Computed values

When α-NaFeO2 (R-3m) is calculated with r2SCAN+U+rVV10, the bulk modulus K is 132 GPa.

When LiBa3RuIrO9 (P6_3mc) is calculated with DFT-HSE06, the net magnetic moment μ is 0.0 μ_B/atom.